{"formula": "amorphous SiO2 (4.1 OH/nm²)", "case": "etch step (*O)2Si(OH)2 + HF(g) → (*O)SiF(OH)2 + *OH (HF breaking the Si-O back bond, with a neighbouring group of the surface as the proton's relay), reactant-state bonds at one Si centre: r(Si–O) = 1.60/1.63/1.64/1.64 Å, cell area = 1.45 nm²", "xc": "ωB97M-V//r²SCAN+rVV10", "remark": "r2SCAN+rVV10 missed its lab check on barriers; one patch of a glass that a learned potential made; one site of one small amorphous model; the surface is metastable, as it has a lower form", "intrinsic barrier from the adsorbed state [eV]": 2.11, "energy of the TS referenced to the separated reactants [eV]": 1.46, "reverse activation energy [eV]": 2.02}